DFT results

crystal	space group	system	theory	remark	ionisation energy [eV]
wolframite nickel tungstate	-	(010) face, thickness t = 11.2 Å	vdW-DF	not the ground state	7.46
orthorhombic K₂PdS₂ (potassium palladium sulfide)	Pbam, No. 55	(100) face, thickness t = 13.6 Å	HSE06	-	4.28
orthorhombic CsBeF₃ (cesium beryllium fluoride)	P2₁2₁2₁, No. 19	(100) face, thickness t = 7.2 Å	HSE06	-	8.62
orthorhombic bismuth oxide (Bi₂O₃)	Pbcn, No. 60	(010) face, thickness t = 7.8 Å	HSE06	-	5.51
HgZnSe2	-	(100) film, about 11 Å thick ({10-10} on the underlying hexagonal axes), with Te for the outermost Se	HSEsol	-	5.34
ScPS4	-	neutral S vacancy (site 4 of 4) in a sheet, 36-atom cell	LDA	doubtful	6.32
Ga2Al2BAs5	R3m	(11-20) surface, 5.8 Å film	HSE06	-	5.07
rocksalt strontium sulfide	-	(110) face, thickness t = 8.4 Å	vdW-DF	-	3.85
Y2SnC	P63/mmc	(11-20) surface, 3.6 Å film	HSE06	-	2.84
baryte (barium sulfate)	-	(001) face, thickness t = 10.7 Å	PBEsol	-	6.71
rhombohedral silicon phosphide (SiP)	R-3m, No. 166	isolated sheet, N = 3 layers	LDA	-	5.11
TlSe-type InGaSe₂	-	(100) face, thickness t = 4.0 Å	PBEsol	-	5.34
rhombohedral silver indium selenide (AgInSe₂)	R3m, No. 160	(11-20) face, thickness t = 8.6 Å	PBEsol	-	5.45
WSSe	Pnma	sheet, 3 layers	r²SCAN+D3(BJ)	-	5.17
orthorhombic Lu₂TlF₇ (lutetium thallium fluoride)	Cmmm, No. 65	(100) face, thickness t = 3.4 Å	PBEsol	-	8.42
orthorhombic Ag₂SiTe₃	Cmc2₁, No. 36	(010) face, thickness t = 7.6 Å	PBEsol	-	5.00
Ruddlesden-Popper Ba₂ZrO₄	I4/mmm, No. 139	(100) face, thickness t = 4.2 Å	PBEsol	-	3.91
monoclinic NaO₂Br	P2₁/c, No. 14	(010) face, thickness t = 11.3 Å	HISS	-	6.06
Na₃Ba₃AsSb₂	-	slab cut parallel to the (10-10) plane, ≈7-Å-thick layer, indices in the ordered crystal's lattice basis	HSE06	-	3.11
orthorhombic Cd₃S₂Te	Imm2, No. 44	(100) face, thickness t = 6.4 Å	PBEsol+D3(BJ)	-	5.68
double perovskite Ca₂FeMoO₆	-	(010) face, thickness t = 5.5 Å	r2SCAN	-	3.19
cubic SrCaSi (strontium calcium silicide)	F-43m, No. 216	(110) face, thickness t = 12.9 Å	rSCAN	-	3.27
AgBiSF2	Cmcm	(100) surface, 7.6 Å film	r2SCAN	-	6.30
CdI2	R-3m	sheet, 4 layers	rVV10	-	6.36